Dy₂Au₃Ga₅ (041) surface (Cmc2₁)
functional: r²SCAN
surface formation energy: 1.1 J/m²

Cr3Ni7 (C2/m), (310) surface
functional: r²SCAN
surface formation energy: 2.5 J/m²

Y₃AgN (110) surface (Pm-3m)
functional: r²SCAN
surface formation energy: 1.1 J/m²

Zr₄PdCd (103) surface (P4/mmm)
functional: r²SCAN
surface formation energy: 1.6 J/m²

Ti₄MoTe₄ (130) surface (I4/m)
functional: PBEsol
surface formation energy: 0.6 J/m²

CdNb2O6 (Pbcn), (211) surface
functional: r²SCAN+rVV10
surface formation energy: 1.2 J/m²

TbScS₃ (100) surface (Pnma)
functional: r²SCAN
surface formation energy: 0.8 J/m²

mcbirneyite (copper(II) orthovanadate), (001) face
functional: r²SCAN+U+rVV10
surface formation energy: 0.7 J/m²

Na2In2GeSe6 (Cc), (100) surface
functional: r²SCAN+rVV10
remark: may be polar
surface formation energy: 0.5 J/m²

triclinic disilver dimolybdate (1-11) surface
functional: r²SCAN
surface formation energy: 0.4 J/m²

Sc₃BO₆ (221) surface (Cmc2₁)
functional: r²SCAN+rVV10
surface formation energy: 1.4 J/m²

6H-CaAlSi (0001) surface
functional: r²SCAN
surface formation energy: 0.9 J/m²